Calculated properties

formula & system & theory & final N$_{vac}$(Se) & final N$_{vac}$(W) & number of surviving interstitials, off-site atoms and antisites & number of same-species replacements & final distance of the primary recoil atom from its original lattice site [Å] \\
\hline
tungsten diselenide & Se primary knock-on atom (PKA), 2H polytype, 3 W bonds, 150-atom cell, 0 K, lattice relaxed with r2SCAN+rVV10, recoil direction [0.7 0.3 -1 0.48], 31° from a bond, straight path passing 0.9 Å from the Se atom 4.6 Å ahead, single trajectory, initial kinetic energy 67.5 eV & r²SCAN molecular dynamics & 1 & 0.00 & 1 & 2 & 3.3 \\